DFT results

Compound	Symmetry	System	Functional	Result
RuNbGe	No. 187	-	HSE12s	lowest optical-branch frequency at the BZ center (negative for an imaginary mode) 125.3 cm^-1
Cu₂Rh₄Zr₅Hf	No. 107	-	r2SCAN	lowest optical-branch frequency at the BZ center (negative for an imaginary mode) 41.77 cm^-1
LiSrSb	P4/nmm	-	PBEsol	lowest optical-branch frequency at the BZ center (negative for an imaginary mode) 73.28 cm^-1
Al₃InAs₂Sb₂	No. 160	at 1.5 GPa	PBEsol	lowest optical-branch frequency at the BZ center (negative for an imaginary mode) 37.48 cm^-1
Mg₆SeTe₅	No. 146	+1% biaxial strain in the (10-10) plane	r2SCAN	lowest optical-branch frequency at the BZ center (negative for an imaginary mode) 43.93 cm^-1
AgYS₂	No. 164	-	LDA	lowest optical-branch frequency at the BZ center (negative for an imaginary mode) 40.36 cm^-1
ZnHOF	No. 160	started as Cm	SOGGA11	lowest optical-branch frequency at the BZ center (negative for an imaginary mode) 149.0 cm^-1; ε∞ (isotropic average) 2.371; directionally averaged long-wavelength refractive index 1.540; extraordinary minus ordinary refractive index -0.113
AgLaOS	No. 67	on the lattice of LaAuOS	r2SCAN	lowest optical-branch frequency at the BZ center (negative for an imaginary mode) 20.52 cm^-1